Computed values

InGaZnO4 quenched into the amorphous state at 270 K ps⁻¹, In atom (bonded to 6 O; 3.74 Å from the defect) at interstitial H (charge -1; as H on metal; nearest metals Ga at 1.6 Å, Zn at 3.0 Å, In at 3.0 Å, Zn at 3.1 Å and Ga at 3.2 Å)
functional: r2SCAN
remark: such values missed their lab check, which had only other elements; a learned potential made the glass; usually not the lowest form at this charge; includes a lasting rearrangement of the glass
¹¹⁵In nuclear quadrupole coupling constant (C_Q): -307 MHz
quadrupolar asymmetry parameter η_Q: 0.51

gaseous ReS2⁻, anion of: rhenium disulfide
functional: ωB97M-V//ωB97X-D3(BJ)
multiplicity of the electronic ground state: 3

a-SiO2 with a surface OH coverage of 4.1 per nm², reaction O-H* + Hf(MeCp)2Me(OMe) → O-Hf(MeCp)2(OMe)* + CH4 (Hf(MeCp)2Me(OMe) = methoxo(methyl)bis(methylcyclopentadienyl)hafnium) at a full inhibitor layer of (dimethylamino)trimethylsilane (bound by SiMe3(NMe2) + H* → SiC3H9* + C2H7N; 2.8 per nm²), less one molecule per cell,, 1.45 nm² cell, gas at 10 Pa
functional: transition-state theory on optB88-vdW//r²SCAN+rVV10
remark: not checked against measurements; one patch of a glass that a learned potential made; the slab has a lower form; with estimated vibrations
log10 of the rate constant from the adsorbed state in s⁻¹ at 250 °C: -1.9

the reaction CCHCH2CC* → CCH2CHC* + C* on Ir(111)
functional: r²SCAN+rVV10//rev-vdW-DF2
remark: not checked against measurements
surface reaction energy ΔE, each adsorbate in its own cell: -0.37 eV

gas-phase reaction Mg(NHMe)2 → MgH(NHMe) + HN=CH2
functional: transition-state theory on PBE0-D3(BJ)
remark: not checked against measurements; the saddle lies below the separated products
base-10 logarithm of the high-pressure limiting rate constant (in s⁻¹) at 200 °C: -1.8
base-10 logarithm of the high-pressure limiting rate constant (in s⁻¹) at 300 °C: 0.8
base-10 logarithm of the high-pressure limiting rate constant (in s⁻¹) at 400 °C: 2.7

AlMe2(OiPr) adsorbed on Si0.5Ge0.5(100)-(2×1), with one H on each dimer atom, coverage 0.82 per nm², intact
functional: r²SCAN+rVV10
remark: one random arrangement of the alloy; at best metastable, as a reacted form is lower in r2SCAN+rVV10
surface deformation energy: 0.02 eV
adsorbate strain energy (distortion/interaction analysis): 0.06 eV
adsorbate-surface interaction energy E_int at the adsorbed geometry: -0.67 eV
non-local dispersion part of the adsorption energy: -0.38 eV

monoclinic HfO2, complex formed by hafnium-site tungsten and an oxygen vacancy (W_{Hf}–V_{O}), in its lowest form at each charge
functional: DD-r²SCAN
remark: the supercell may bias an open shell's anisotropy; not checked against measurements
minimum principal component of the elastic dipole tensor, charge state +1, Fermi level at the valence band maximum (positive for expansion): -9.7 eV
intermediate principal double-force moment of the defect (elastic dipole, positive = expansive), charge +1, Fermi level at the top of the valence band: -8.3 eV
largest eigenvalue of the defect force-dipole tensor at charge +1, with the Fermi level at the valence band edge (positive when the defect expands the lattice): -3.0 eV

the gas-phase dissociation Hacac⁺ → CH3C(O)CHC(CH2)OH⁺ (rearranged) + H, parent molecule: acetylacetone (enol)
functional: ωB97M-V//ωB97X-D3(BJ)
remark: not checked against measurements
dissociation energy D_0: 3.60 eV

amorphous silicon oxyfluoride (SiOF) whose F atomic fraction is 7% (represented by Si36F8O68), one HCl molecule, at one cell's bottleneck, in a ring of 7 Si and 7 O atoms, centred 2.02 Å from the nearest atom of the undisturbed glass, closest contact H to O 1.80 Å
functional: transition-state theory on r²SCAN+rVV10
remark: not checked against measurements; the glass is a bond-switching model; uncertain by an order of magnitude or more; a real film may be far more permeable
log10 permeability coefficient (mol m⁻¹ s⁻¹ Pa⁻¹) for that cell at 200 °C, dilute gas: -24.9
log10 permeability coefficient (mol m⁻¹ s⁻¹ Pa⁻¹) for that cell at 400 °C, dilute gas: -22.1
log10 permeability coefficient (mol m⁻¹ s⁻¹ Pa⁻¹) for that cell at 900 °C, dilute gas: -19.1

dissociative electron ionisation of an isolated MnH(CO)2 molecule into Mn(CO)2⁺, atomic hydrogen and 2 outgoing electrons
functional: B2GP-PLYP-D3(BJ)//ωB97X-D3(BJ)
remark: not checked against measurements; a ground state's spin is unsure; spin-contaminated
thermochemical threshold at 0 K: 8.53 eV

the gas-phase reaction RhCl2 → RhCl + Cl
functional: a collision-limit estimate on ωB97M-V//PBE0-D3(BJ)
remark: not checked against measurements; unsure, as CCSD(T) disagrees; spin-orbit coupling is treated only roughly
upper-limit estimate of log10(k_∞ / s⁻¹) at T = 200 °C: -16.9
upper-limit estimate of log10(k_∞ / s⁻¹) at T = 300 °C: -11.0
upper-limit estimate of log10(k_∞ / s⁻¹) at T = 400 °C: -6.9

gaseous AlCl2(hfac), name: dichloro(hexafluoroacetylacetonato)aluminium
functional: ωB97X-D3(BJ)
Al Hirshfeld charge: 0.49 e
Hirshfeld atomic charge of each Cl: -0.22 e
Hirshfeld charge on the hexafluoroacetylacetonato ligand: -0.05 e

Ru self-adatom on Ru(0001) with 25 at.% Ag in the outermost layer
functional: transition-state theory on PBEsol
remark: not checked against measurements; the added element's arrangement is assumed; the prefactor is assumed, and may be tenfold off
per-path rate constant for adatom exchange with a surface atom at 25 °C: 2.4e-25 s⁻¹
per-path rate constant for adatom exchange with a surface atom at 100 °C: 7.7e-18 s⁻¹
per-path rate constant for adatom exchange with a surface atom at 250 °C: 2.7e-09 s⁻¹
per-path rate constant for adatom exchange with a surface atom at 400 °C: 0.00015 s⁻¹

the reaction Al(Me-amd)* → Al* + Me-amd* on Al/Ni-terminated NiAl(110), Me-amd: N,N'-dimethylacetamidinate
functional: RPBE//rev-vdW-DF2
remark: the saddle has no imaginary mode on a rigid slab; DFT didn't follow the whole path
forward barrier E_a,fwd, referenced to the adsorbed reactant: 2.05 eV

gas-phase dissociation SiEt3 → SiEt2 + C2H5
functional: ωB97M-V//ωB97X-D3(BJ)
remark: not checked against measurements
dissociation energy at 0 K: 2.39 eV

beta-Si3N4 (P63/m), iron interstitial (Fe_{i}), net spin 3 μB at charge -1 and 2 μB at charge -2, in a metastable form at charge -1
functional: HSE06
configuration coordinate displacement ΔQ for the -1/-2 transition: 3.02 amu^½ Å
ΔR_max between charge states -1 and -2: 0.33 Å